Simulation summary

| formula | symmetry | case | theory | remark | result |
|---|---|---|---|---|---|
| splitting of Hf(NH2)F3* into HfF3* + NH2* on the mixed hafnium/nitrogen-terminated HfN(100) surface | - | - | optB88-vdW//rev-vdW-DF2 | the same calculation in rev-vdW-DF2 missed its lab check | forward barrier E_a,fwd, referenced to the adsorbed reactant 1.14 eV |
| gas-phase ligand exchange between CrO2Cl2 and AlH(CH3)2 to form CrH(O)2Cl and Al(CH3)2Cl | - | - | ωB97X-D3(BJ) | a species has a lower, rearranged form | r(Cr–H) for the bond formed in the first product 1.55 Å; Mayer bond order (MBO) of the newly formed Cr–H bond in the first product 0.83; Hirshfeld charge of Cr in the first product 0.69 e |
| elemental silicon-I | - | silver–hydrogen complex (Ag_Si–H_i), charge 0, spin 1, about C3v symmetry, nucleus: Ag with 1 H at 1.96 Å and 3 Si at 2.43 to 2.44 Å, part of the defect, 2.43 Å from the atom with the most spin | hybrid DFT (HSE06) | not fully relaxed | local spin population from Voronoi analysis 0.260 electrons; site-projected net spin of s character (PAW sphere) -0.007 electrons; l = 1 component of the spin population in the atom's PAW sphere 0.058 electrons; integrated d spin density inside the atomic PAW sphere 0.032 electrons; f-orbital spin population in the atom's PAW sphere 0.001 electrons |
| nitrogen adatom on a single layer of WSi2N4 in vacuum, with no substrate | - | - | rev-vdW-DF2 | - | most stable charge state for E_F at midgap -1 e |
| adsorbate-free β-phase Ga2O3(010) | - | ordered monolayer of the sulfonic acid C8H18O3S (R-SO3H → RSO3* + H*, R = octyl, H* on a surface anion), surface density 4.37 molecules per nm², 3 in each cell | BEEF-vdW on rev-vdW-DF2 geometries | not checked against measurements; the uncoated surface has a lower, rebuilt form | per-molecule reaction energy ΔE_r (from the uncoated surface and gaseous reactant, ΔE_r < 0 favorable) -2.74 eV |
| ordered ZnSe0.25S0.75 | P-43m, cubic | silicon at the zinc position (SiZn), chemically ordered alloy | DD-RSH-CAM | - | Si–S nearest-neighbour bond length for charge +2 2.14 Å; Si off-site displacement, q = +2 0.03 Å; Si–S nearest-neighbour bond length for charge 0 2.43 Å; Si off-site displacement, q = 0 0.53 Å; Si–S nearest-neighbour bond length for charge -1 2.43 Å; Si off-site displacement, q = -1 0.89 Å |
| amorphous InGaZnO_x (In/Ga/Zn molar ratio 1/3/6) | - | O atom (bonded to 1 Ga and 2 Zn; 3.01 Å from the defect) (the lower in shift of 2 such) at an O vacancy holding one H (charge -1; as H on metal; the missing O was bonded to 1 Ga and 2 Zn; nearest metals Ga at 1.8 Å, Zn at 1.9 Å, Zn at 2.5 Å, Ga at 2.9 Å and Zn at 3.4 Å) | DFT (r2SCAN) | not checked against measurements; a learned potential made the glass; it may ionize in a larger cell; metals trap two of the electrons, and in HSE06 such forms are almost never as stable as charge +1; without the cell's charged background, about 0.2 eV higher per unit of positive charge; with the core hole its sign may differ | O 1s XPS binding energy shift (initial-state approximation) referenced to the mean of all O sites in the defect-free film -0.37 eV; O 1s binding energy shift without final-state effects, relative to the same atom in the absence of the defect 0.07 eV |
| α-aluminium oxide | R-3c, rhombohedral | fluorine–yttrium complex (FO–YAl), charge 0, spin 1/2, about C1 symmetry, nucleus: Al with 6 O at 1.77 to 2.00 Å, 3.6 Å from the atom with the most spin | hybrid DFT (HSE06) | this charge is never the stable one | e²qQ/h of ²⁷Al -7.87 MHz; nuclear quadrupole coupling asymmetry η 0.22; local spin population from Voronoi analysis 0.006 electrons; site-projected net spin of s character (PAW sphere) 0.003 electrons; l = 1 component of the spin population in the atom's PAW sphere 0.002 electrons; integrated d spin density inside the atomic PAW sphere 0.001 electrons |
| cobalt disilicide | Fm-3m, cubic | randomly placed Cl atoms on Co sites, Co-site fraction 36%, overall site fraction 12.1/100, no phonons, direction-averaged | r2SCAN + Kubo-Greenwood on PBEsol geometries | the true value may be far higher, owing to localization; the lattice partly rebuilt itself on relaxing; a cell changed shape, which a film might not allow; not fully relaxed | electrical resistivity in the T → 0 limit 511 uOhm cm; ρ_res/c (c = defect concentration) 42 μΩ cm per % of sites |
| hydroxylated bixbyite In2O3(111) surface with 3.4 bridging OH groups per nm² | - | F atom (in F5Mo; bonded to Mo; accepting an H bond from O; one of 4 alike) of reacted MoF6 (split into F5MoO (with O from the slab, on In) and F (on In)), θ = 0.56 nm⁻² | r2SCAN on r2SCAN+rVV10 geometries | other products may be lower | Bader effective charge of fluorine in the ground state -0.60 e; max–min spread in initial-state F 1s chemical shifts among like atoms 0.12 eV |
| Sc/W co-doped orthorhombic Pbcn HfO2 with 12.5% Sc and 6.25% W on the cation sites | - | zero external stress, random alloy modelled by one Hf26Sc4W2O64 SQS | r2SCAN+rVV10 | not checked against measurements | shortest pseudocubic lattice parameter 4.878 Å; intermediate pseudo-cubic cell parameter 5.194 Å; maximum pseudocubic lattice parameter 5.714 Å |
| uncovered Ta(110) surface | - | reaction AlCl3 → AlCl2* + Cl* (dissociative adsorption), cell cross-section 1.23 nm² parallel to the surface | rev-vdW-DF2//r2SCAN+rVV10 | not checked against measurements | reaction energy for the lowest-energy site found, from separated reactants to product -3.19 eV |
| chlorine-on-oxygen substitutional defect in InGaZnO4 (amorphous, low density, 5.53 g/cm³) | - | at the oxygen site with four indium nearest neighbours at 2.14, 2.18, 2.25 and 2.26 Å prior to defect formation | DFT (r2SCAN) | a learned potential made the glass; not checked against measurements; one site in one model; one of its charges may have a lower form; the ion has left its site, so it's more like an interstitial near a neutral vacancy; in a larger cell the conduction band may take its electrons | (+/-) charge transition level below the CBM -0.72 eV |
| gaseous TiCp(OH)3 | - | name: (cyclopentadienyl)trihydroxotitanium | binary-encounter-Bethe (BEB) theory on G0W0 levels//ωB97X-D3(BJ) | not checked against measurements | 70 eV total electron ionisation (EI) cross-section 21.7 Å²; 100 eV total electron ionisation (EI) cross-section 21.5 Å²; 200 eV total electron ionisation (EI) cross-section 17.6 Å²; 500 eV total electron ionisation (EI) cross-section 10.6 Å²; 1000 eV total electron ionisation (EI) cross-section 6.52 Å² |
| zinc-blende gallium(III) arsenide | F-43m, cubic | tantalum interstitial (Ta_i), spin-polarized, total moment 3 μB at charge state +2 and 2 μB at charge state +1 | hybrid DFT (HSE06) | such energies were too low in their lab check | vertical emission energy for radiative capture of an electron by the defect in charge state +2 0.27 eV; optical ionization energy (vertical) for electron detrapping from charge +1 0.66 eV; vertical optical emission energy, defect to valence band, charge +1 before capture 0.68 eV; Franck-Condon photoionization energy for hole release from charge +2 1.07 eV |
| TiSi2 | Fddd | randomly placed Ru atoms on Ti sites, 2.9 per 100 lattice sites, or 9% of the Ti sites | r2SCAN on PBEsol geometries | - | density of states at the Fermi level 0.30 states/(eV atom) |
| *N2O → *N2 + *O on C6H6*-precovered Mo(110), 1.7 C6H6* nm⁻² | - | 1.75 nm² of surface per periodic cell | r2SCAN+rVV10//rev-vdW-DF2 | not checked against measurements; an adsorbed state may be short-lived; it may split as it lands | ΔE_rxn (species adsorbed separately) -3.45 eV |
| perovskite-type BaTiO3 in which calcium replaces 1 of the barium atoms and hafnium replaces 1 of the titanium atoms in 8 formula units | - | one stress-free quasi-random supercell, space group: R3m, pseudocubic axes: a ≤ b ≤ c, single domain, temperature: 0 K, strain: fixed | DFT-PBEsol | the same calculation in r2SCAN+rVV10 missed its lab check; the cell is polar, so this may be a frozen ferroelectric's response | smallest principal component of the static permittivity tensor 32.6; principal static dielectric constant ε_2 (ε_1 ≤ ε_2 ≤ ε_3) 71.9; largest principal zero-frequency dielectric constant 71.9 |
| cubic Y2O3 | Ia-3 | interstitial O, net spin 1 μB at charge +1 and 0 μB at charge 0 | HISS | the host also self-traps holes; from an extrapolated curve; such barriers missed their lab check, and real ones can be far lower | classical activation energy for hole capture at charge 0, from the CC diagram 0.03 eV; non-radiative hole-capture barrier by Marcus theory, starting from charge state 0 0.03 eV |
| gaseous TeMePh | - | name: methyl(phenyl)tellurium | ωB97M-V without VV10//ωB97X-D3(BJ) | not checked against measurements | mean static electronic polarisability 18.9 Å³ |
| O elimination from adsorbed CO2 to adsorbed CO on Si-terminated Mo3Si(110) already carrying 17.0 O/nm² | - | 1.35 nm² of surface per periodic cell | RPBE//rev-vdW-DF2 | the layer has a lower arrangement that the search missed; the surface itself rearranges; counts from the reactant's rearranged layer; the top may be too high, as its layer is in a higher form than the reactant's; the search may have missed a lower arrangement of the layer; may include a further rebuilding of the surface; it binds differently on the clean surface | coverage-induced shift of the transition-state energy from its clean-surface value, both relative to the gas phase 1.77 eV |
| one Se atom on free-standing monolayer h-BN with a four-atom hole (one B and its three neighbours) | - | - | transition-state theory on HSE06-D3(BJ) on r2SCAN+rVV10 geometries | not checked against measurements; bonds of the sheet break open; only between two bound sites, not for getting free; leaving the opening costs more; rough, by a factor of ten or more; no tunnelling | log₁₀ of the rate in s⁻¹ of crossing the membrane's permeation barrier from the landing site (T = 25 °C) -2.4; log₁₀ of the rate in s⁻¹ of crossing the membrane's permeation barrier from the landing site (T = 400 °C) 5.8 |
| a regular Si-O bond near the interface of orthorhombic HfO2(100) on amorphous SiO2 | - | 0.6 Å into the amorphous SiO2 from interface 1, total charge 0, reaction: Si-O + H2 → Si-H + H-O | RPBE | one path at one site in one model; may include a change elsewhere in the stack; not checked against measurements | forward reaction barrier 2.80 eV; backward barrier 0.59 eV; energy difference between final and initial states, E_f − E_i 2.21 eV |
| HfZrO4 | P-1 | Se on O's site, an ordered alloy, on the 2i site with 1 Hf + 2 Zr + 1 O neighbours at a mean 2.20 Å | DD-RSH-CAM | this charge state isn't settled | Se–O nearest-neighbour bond length for charge +6 1.70 Å; Se off-site displacement, q = +6 1.81 Å; Se–O nearest-neighbour bond length for charge +4 1.75 Å; Se off-site displacement, q = +4 1.82 Å; Se–O nearest-neighbour bond length for charge +2 1.91 Å; Se off-site displacement, q = +2 1.55 Å |